ωB97M-V//ωB97X-D3(BJ) gives gaseous α-terpinene (name: 1-isopropyl-4-methyl-1,3-cyclohexadiene) a C 2p share of the orbital emptied by vertical ionization of 89 %, a H 1s share of the orbital emptied by vertical ionization of 10 % and a root-mean-square radius of the orbital emptied by vertical ionization of 2.0 Å. LDA predicts that zinc-doped ZrO$_{2}$, monoclinic P21/c polymorph, 3.12% cation-site substitution, 1.56% of O sites vacant as compensation (on a (111) polar-phase template at +2% epitaxial strain, in its own energetically favored orientation, one Zr$_{31}$ZnO$_{63}$ quasirandom configuration) (remark: not checked against measurements) has a mean static permittivity (at fixed strain) of 20.9, a static permittivity normal to the film (at fixed strain, with its long axis at about 55° to the film's normal, its twofold axis at about 55° to the film's normal and the normal within its obtuse angle) of 21.8, a mean optical permittivity of 5.42, a lowest principal static permittivity (at fixed strain) of 18.3, a middle principal static permittivity (at fixed strain) of 21.6 and a highest principal static permittivity (at fixed strain) of 22.8.